DFT results

Within transition-state theory on HSE06-D3(BJ)//r2SCAN+rVV10 (no better than guessing on published processes), the initial uptake of tricarbonyl(trimethylenemethane)ruthenium after the inhibitor trimethoxy(propyl)silane (100 Pa; a full layer wherever it stays) on amorphous Si3N4 bearing 4.3 NH2 and 4.3 NH nm⁻² compared with amorphous SiO2 bearing 4.1 OH nm⁻² (at 10 Pa precursor) (remark: r2SCAN+rVV10 missed its lab check on sticking probabilities; first steps on ideal surfaces, not a film's selectivity; one patch of a glass that a learned potential made; the limits are for a further step that takes 1 s or no time; the reference surface relaxed to a lower form; the slab has a lower form; this approach missed its lab check on selectivity) is found to have a lower limit of log10 of the uptake rate on Si3N4 over that on SiO2 (150 °C) of -5.6, a lower limit of log10 of the uptake rate on Si3N4 over that on SiO2 (250 °C) of -6.3, a lower limit of log10 of the uptake rate on Si3N4 over that on SiO2 (350 °C) of -5.0, a upper limit of log10 of the uptake rate on Si3N4 over that on SiO2 (150 °C) of -2.3, a upper limit of log10 of the uptake rate on Si3N4 over that on SiO2 (250 °C) of 0.5 and a upper limit of log10 of the uptake rate on Si3N4 over that on SiO2 (350 °C) of 2.7.